Computed values

At the WC level, hafnium silicide (Hf2Si) (space group I4/mcm, No. 140) shows a N(E) within ~0.4 eV of E_F of 0.470 states/eV per atom.